α-HgI2 (P42/nmc): theory against experiment

Poisson's ratio: experiment: 0.328 (tetragonal, 293 K, Hill average from single-crystal constants, ultrasonic pulse) | calculated: LDA 0.329; MACE-MPA-0+D3(BJ) (machine-learned potential) 0.342; rev-vdW-DF2 0.326; rVV10 0.364; r²SCAN+rVV10 0.34; r²SCAN+D3(BJ) 0.327
Bulk modulus: experiment: 14.83 GPa (tetragonal, 293 K, isothermal, Hill average from single-crystal constants, ultrasonic pulse); 15.08 GPa (tetragonal, 293 K, adiabatic, Hill average from single-crystal constants, ultrasonic pulse) | calculated: r²SCAN+D3(BJ) 13.76 GPa; rVV10 17.39 GPa; MACE-MPA-0+D3(BJ) (machine-learned potential) 8.61 GPa; rev-vdW-DF2 13.93 GPa; r²SCAN+rVV10 15 GPa; LDA 17.66 GPa
Highest zone-center phonon (calculated without LO-TO splitting): experiment: 144 cm⁻¹ (red, single crystal, B1g mode; some weaker modes not observed, Raman) | calculated: r²SCAN+rVV10 136 cm⁻¹; PBE+D3(BJ) 131.2 cm⁻¹